HSE predicts that a neutral P vacancy (site 1 of 7) in In3GaAl3P7 [Cm, No. 8] (42-atom cell) (remark: doubtful) has a total magnetization of the cell of 1 μB.

MS0 gives the neutral In self-interstitial in InAl5As6 [R3, No. 146] (24-atom cell) (remark: doubtful) a total magnetization of the cell of 0.446 μB and a largest local magnetic moment (spin contribution) of 0.023 μB.

GGA-PBEsol gives a neutral Si vacancy in Co4ZnSi3 [R3, No. 146] (32-atom cell) (remark: doubtful) a total magnetization of the cell of 1.114 μB.

r2SCAN+rVV10 predicts that a N substitutional on O (site 2 of 2) in Mn3B2O6 [Pnnm, No. 58] (1 in 24) (remark: not the ground state) has a total magnetization of the cell of 59 μB and a largest local magnetic moment (spin contribution) of 4.422 μB.

HLE17 predicts that a neutral N vacancy (next to 4 In) in InAlN2 [R3m] (32-atom cell) (remark: doubtful: the moment doesn't fit the electron count, so bands are partly filled on this k-mesh) has a total magnetization of the cell of 0.617 μB and a largest local magnetic moment (spin contribution) of 0.147 μB.

AM05 predicts that a neutral As-on-S antisite in LaAsS [Pnma] (48-atom cell) has a total magnetization of the cell of 1 μB and a largest local magnetic moment (spin contribution) of 0.366 μB.

r²SCAN gives a Zr substitutional on Ru in Ba2LaRuO6 [P-1, No. 2] (1 in 4) (remark: not the ground state) a total magnetization of the cell of 8 μB and a largest local magnetic moment (spin contribution) of 1.627 μB.

EV93 gives a Sc substitutional on Zr in ZrSn2O6 [P-31m, No. 162] (1 in 6) a total magnetization of the cell of 1.002 μB and a largest local magnetic moment (spin contribution) of 0.059 μB.

r²SCAN predicts that a Ge substitutional on Se (4-fold site) in Bi2Se3O10 [C2/c, No. 15] (1 in 6) has a total magnetization of the cell of 2 μB and a largest local magnetic moment (spin contribution) of 0.276 μB.

GGA-PBEsol predicts that a neutral interstitial Cu atom in In2PbBr6 [R3, No. 146] (36-atom cell) has a total magnetization of the cell of 0.998 μB and a largest local magnetic moment (spin contribution) of 0.310 μB.

r²SCAN predicts that a neutral H vacancy in RbK2IrH6 [Fm-3m, No. 225] (30-atom cell) has a total magnetization of the cell of 1 μB and a largest local magnetic moment (spin contribution) of 0.335 μB.

GGA-PBEsol predicts that Ru substituting for Ta (site 4 of 4) in BaTa6O16 [Amm2] (16.7% Ru) (remark: doubtful: the moment doesn't fit the electron count, so bands are partly filled on this k-mesh) has a total magnetization of the cell of 1.4 μB and a largest local magnetic moment (spin contribution) of 0.686 μB.